r2SCAN meta-GGA predicts that Si substituting for Mo at the Σ5 (310)[001] symmetric tilt grain boundary in bcc Mo (one Si per 0.31 nm² of grain boundary, 0 K tensile test along the boundary normal without Poisson contraction, 52-site bicrystal, smallest width 5.2 Å, boundary separation 13 Å, strain referenced to the pristine bicrystal length, tensile positive) has a normal component of stress at 0% extension of 3.7 GPa, a normal component of stress at 3% extension of 13.6 GPa, a normal component of stress at 6% extension of 21.6 GPa, a normal component of stress at 9% extension of 27.7 GPa, a normal component of stress at 10.5% extension of 29.5 GPa and a normal component of stress at 11.25% extension of 29.6 GPa.

LC-ωPBE-D3(BJ)/SMD//B3LYP-D4 predicts that the aqueous cleavage of the Si-N bond of Si(NHSiH3)(NH2)2-NH2 (a cluster model of silicon nitride) by HF (3 further explicit waters, etchant at 1 mol/L, an alternative to the lowest path found, associative path) (remark: this method missed its lab check; ωB97M-V's Si-N barriers are far below those from measured etch rates) has a Gibbs free energy of activation ΔG‡ at 25 °C for the greatest climb from the reactants or any previously reached minimum of 28.9 kJ mol⁻¹.

ωB97M-V//r2SCAN+rVV10 with a CCSD(T) cluster correction predicts that the etch step (*Si)SiF3 → *SiF + SiF2(g) (SiF2 leaving; once the site has reacted with 2 HF) on silicon (100)-(2×1) with a single hydrogen on each dimer atom (surface unit cell of 1.18 nm²) (remark: r2SCAN+rVV10 missed its lab check on desorption) has an energy of reaction with the products at infinite separation of 2.10 eV and a desorption energy of the volatile product of 0.34 eV.

HSE06 hybrid DFT gives interstitial Cl in a non-crystalline In-Ga-Zn mixed oxide (In:Ga:Zn = 10:1:1 by moles of metal) (where at charge -1 it settles as chloride, Cl forming 2.48 Å and 2.51 Å bonds to In, Fermi level at the bottom of the conduction band, ½Cl2 as the reference state) (remark: a learned potential made the glass; not checked against measurements; one site in one model; includes a lasting rearrangement of the glass) a formation energy in charge state -1 of -0.88 eV.

RPBE//rev-vdW-DF2 predicts that an adlayer of atomic O on Al-terminated Al3Ta(110) (1.4 nm² cell) (remark: not checked against measurements; the surface itself rearranges; at best metastable in rev-vdW-DF2; may be far too high, as forms that rebuild the surface were set aside) has a mean energy of formation per adsorbate from O2(g) at 22.2 per nm² of -3.56 eV.

ωB97M-V//PBE0-D3(BJ) predicts that the gas-phase reaction Sc(vinyl)Cl2 → ScCl2 + vinyl (remark: not checked against measurements) has a bond dissociation enthalpy (BDE) at 298 K of 335.8 kJ mol⁻¹, a ΔGr at 298 K and 1 bar of 287 kJ mol⁻¹, a ΔGr at 500 K and 1 bar of 253 kJ mol⁻¹ and a ΔGr at 700 K and 1 bar of 219 kJ mol⁻¹.

HSE06 (partly with r2SCAN force constants) + T-matrix and Boltzmann transport gives substitutional Fe on the C site in 3C-SiC (uncharged, Fe shifted off its lattice site, akin to an interstitial next to a vacancy, 1E20 defects per cm³) (remark: the same calculation in r2SCAN missed its lab check; may not be converged in the phonon mesh; from a small supercell, whose images affect the defect strongly) a LTC at 300 K with the defect modelled solely by its mass difference ΔM of 286 W m⁻¹ K⁻¹ and a phonon thermal conductivity at 300 K with defect-induced force-constant changes but no mass difference of 223 W m⁻¹ K⁻¹.

transition-state theory on r2SCAN+rVV10 predicts that the reaction Ru(chd)(CO)3 → Ru(chd)(CO)2* + CO (Ru(chd)(CO)3 = tricarbonyl(1,3-cyclohexadiene)ruthenium) at a full inhibitor layer of acetylacetone (enol) (bound by Hacac + NH2* → C5H7O2* + NH3; 3.4 per nm²), less one molecule per cell, on amorphous Si3N4, surface groups: 4.3 NH2/nm² + 4.3 NH/nm² (surface cell area 1.16 nm², p = 10 Pa) (remark: not checked against measurements; a lower path may exist; from a constrained structure, not a true saddle; its edge-sharing tetrahedra may be unusually reactive; one patch of a glass that a learned potential made; the slab has a lower form; with estimated vibrations) has a log10(A / s⁻¹) for the reaction from the adsorbed state at 250 °C of 13.4 and a log10(k/s⁻¹) from the adsorbed state at 250 °C of -9.8.